Calculations on the gas-phase reaction Ge(OMe)2 → GeH(OMe) + HCHO with transition-state theory on CCSD(T)//PBE0-D3(BJ) (remark: not checked against measurements; the saddle lies below the separated products) yield a log10 of the first-order rate coefficient at the high-pressure limit, in s⁻¹, at 200 °C of -5.7, a log10 of the first-order rate coefficient at the high-pressure limit, in s⁻¹, at 300 °C of -2.4 and a log10 of the first-order rate coefficient at the high-pressure limit, in s⁻¹, at 400 °C of 0.0. With HSE06 (relaxed in HSE06) + transition-state theory with r²SCAN prefactors, we obtain for V_O defect in amorphous In-Ga-Zn oxide, In/Ga/Zn = 3/2/1 (site-averaged value) (remark: a learned potential made the glass; not checked against measurements) a lg(k/s⁻¹) of lowest-barrier vacancy hopping at 100 °C in charge state +2 of 4.4, a lg(k/s⁻¹) of lowest-barrier vacancy hopping at 250 °C in charge state +2 of 6.8 and a lg(k/s⁻¹) of lowest-barrier vacancy hopping at 400 °C in charge state +2 of 8.2. Calculations on Si(nPr)Cl3 adsorbed on bare TiN(100) (intact molecule, surface coverage 0.86 nm^-2) with rev-vdW-DF2 (remark: the same calculation in r2SCAN+rVV10 missed its lab check; at best metastable, as a reacted form is lower in r2SCAN+rVV10; a bond of the surface opens) yield a binding energy to the surface (negative if bound) of -1.64 eV. With rev-vdW-DF2, we obtain for an adlayer of atomic H on Co(0001) (0.85 nm² cell) a work function at a coverage of 1.2 per nm² of 5.20 eV, a mean net charge per adsorbate from Bader analysis, coverage 1.2 per nm² of -0.30 e, a work function at a coverage of 4.7 per nm² of 5.20 eV, a mean net charge per adsorbate from Bader analysis, coverage 4.7 per nm² of -0.30 e, a work function at a coverage of 7.1 per nm² of 5.21 eV and a mean net charge per adsorbate from Bader analysis, coverage 7.1 per nm² of -0.29 e. Calculations on the reaction Ru(tmm)(CO)3 → Ru(tmm)(CO)2* + CO (Ru(tmm)(CO)3 = tricarbonyl(trimethylenemethane)ruthenium) at a full inhibitor layer of HCOOH (bound by HCOOH + OH* → CHO2* + H2O; 4.1 per nm²), less one molecule per cell, on amorphous SiO2 with 4.1 OH per nm² (1.45 nm² cell, gas at 10 Pa) with transition-state theory on rev-vdW-DF2//r²SCAN+rVV10 (remark: not checked against measurements; one patch of a glass that a learned potential made; the slab has a lower form; with estimated vibrations) yield a common logarithm of the forward reaction rate coefficient (per second, from the adsorbed state) at 250 °C of -5.7. With optB88-vdW//r²SCAN+rVV10, we obtain for the reaction Ru(PhEt)(Et-chd) → Ru(PhEt)* + Et-chd (Ru(PhEt)(Et-chd) = (1-ethyl-1,4-cyclohexadiene)(ethylbenzene)ruthenium) on Si(100)-(2×1) with two H per dimer, one on each dimer atom (1.18 nm² of surface per supercell) (remark: r2SCAN+rVV10 missed its lab check on barriers; a lower path may exist; from a constrained structure, not a true saddle) a transition-state energy relative to the adsorbed state of 0.37 eV and a transition-state energy referenced to the reactants at infinite separation of -0.49 eV. With r²SCAN-D4//ωB97X-D3(BJ), we obtain for the gas-phase dissociative ionization e⁻ + GaMe(tBu) → GaMe + tBu⁺ + 2 e⁻ (remark: not checked against measurements) a minimum energy thermochemically required for the reaction at 0 K of 7.70 eV. Calculations on AgSbTe2 (R-3m) (r2SCAN structure) with HSE06 (remark: without dispersion, so weakly bound layers or chains may lie too far apart; the lattice has imaginary phonons at 295 K in one or more functionals) yield a ρ₀λ product along a (constant mean free path approximation) of 137 ×10⁻¹⁶ Ω m², a ρ₀λ product along c (constant mean free path approximation) of 139 ×10⁻¹⁶ Ω m² and a ρ_0λ from the directionally averaged conductivity in the constant-mean-free-path approximation of 137 ×10⁻¹⁶ Ω m².